Ag2Ga3La3Ni (space group P-62m) by SevenNet-l3i5 (machine-learned potential) -> bulk modulus 53 GPa
CuSe4Ta4Te4 (space group I-4m2), neutral V_Te, 26-atom cell, from the pure elements by HSE (remark: doubtful: it includes the strain energy of another functional's geometry) -> defect formation energy 1.58 eV
La2MgY (space group P4mm), Ta_Y, 1 in 8 by GGA-PBEsol -> density of states within about 0.4 eV of the Fermi level 1.181 states/eV per atom
Pt5SSe9 (space group P3m1) by rVV10 -> density of states within about 0.4 eV of the Fermi level 0.280 states/eV per atom
PPd3Sr (space group Pm), C_P, 1 in 6 by PET-OMat-S (machine-learned potential) -> substitution energy 3.14 eV
Au2LiO4P (space group I-4) by MACE-MPA-0 (machine-learned potential) -> volume 13.0 Å³ per atom
InLa14Sn (space group P4/mmm), neutral In_i, 32-atom cell by r²SCAN -> density of states within about 0.4 eV of the Fermi level 1.273 states/eV per atom
Mg4MnSTe4 (space group I-4), (100) surface plane, 19.7 Å film by r²SCAN -> largest spin moment on one atom 4.441 μB
Sr2AgCu3P4 (space group C222), Ni substituting for Cu (5-fold site), 1 in 9 by BEEF-vdW -> density of states within about 0.4 eV of the Fermi level 0.376 states/eV per atom
N4TaW3 (space group Pmm2), Sb_W (site 2 of 3), 1 in 12 by r²SCAN -> lattice constant a 2.887 Å, lattice constant b 2.934 Å, lattice constant c 10.09 Å, mean distance from the doped site to its 6 nearest neighbours 2.409 Å, change in volume per atom 3.557 %
Ca3InN3 (space group Cmcm), (001) surface, 12.5 Å film by vdW-DF-C09 -> ionization potential 3.23 eV
Hf2S10SnZr2 (space group P-1), neutral V_S (next to 2 Hf and 1 Zr), 30-atom cell, from the pure elements by r2SCAN+D3(BJ) (remark: doubtful) -> defect formation energy 3.69 eV
TiCu2 (space group Cmcm), (010) surface, 11.3 Å film by HSE (remark: doubtful: it includes the strain energy of another functional's geometry) -> surface energy 1.86 J/m²
Cs3Au2Br (space group P4/mmm), (101) surface, 8.0 Å film by r²SCAN -> surface energy 0.33 J/m²
AgCu2Sc3Se6 (space group P-31m) by r²SCAN (remark: doubtful: the cell and its end members may not have kept one structure) -> energy of mixing from ScCuSe2 and ScAgSe2 in the P-3m1 structure 18.55 meV/atom
Ca2SrZn3 (space group P4/mmm), (110) surface plane, 5.2 Å film by r2SCAN+rVV10 -> surface energy 0.74 J/m²
SeSnTe (space group C2/m), (100) surface plane, 11.6 Å film by rMGGAC (remark: doubtful: the cell's symmetry or starting geometry may have kept it from a lower structure) -> density of states within about 0.2 eV of the Fermi level 0.374 states/eV per atom
As2O6Sr (space group P63/mcm), (10-11) surface plane, 7.9 Å film by r2SCAN+D3(BJ) -> electron affinity 3.52 eV
Ge2IrNi2Si (space group P4mm) by r²SCAN -> density of states within about 0.4 eV of the Fermi level 0.512 states/eV per atom, shear modulus (Hill average) 53.52 GPa, Young's modulus (Hill average) 145.4 GPa, elastic constant C11 219.8 GPa, elastic constant C12 133.6 GPa, elastic constant C13 142.1 GPa
MgSrZn (space group P-6m2) by GGA-PBEsol (remark: without LO-TO splitting) -> top optical phonon 217 cm⁻¹
MgPb3Se5Sn (space group Cm) by HSE -> mean distance from Pb to its 6 nearest neighbours 3.076 Å, mean distance from Sn to its 6 nearest neighbours 3.037 Å
Cl4K2Ni (space group I4/mmm), (001) surface plane, 15.0 Å film by PBEsol+SOC (remark: doubtful: it includes the strain energy of another functional's geometry) -> surface energy 0.10 J/m²
M-type GdTaO4 (space group C2/c), Lu substituting for Gd, 1 in 4 by HSE -> calculated widest gap near the Fermi level 5.594 eV, calculated gap between filled and empty levels 5.594 eV, net spin moment of the cell 21 μB, largest spin moment on one atom 6.935 μB
X1-lutetium oxyorthosilicate, Nb_Lu (site 2 of 2), 1 in 8 by GGA-PBEsol -> substitution energy 4.82 eV